DFT results

crystal  space group  functional  computed least direct gap by G0W0 with spin-orbit coupling [eV]  computed excess of the least direct gap over the band gap by G0W0 with spin-orbit coupling [eV]
Ca2HfO6Pb  P21/c, No. 14  G0W0 from r2SCAN (with r2SCAN's spin-orbit coupling added)  4.48  0.15